Calculated properties

Compound & Space group & Theory & Formation energy per atom [eV/atom] \\
\hline
Ba₅Bi₂O₂ & C2/m & DFT-PBEsol & -1.69 \\
GaAl₄Sb₅ & I-4m2 & DFT-PBEsol & -0.11 \\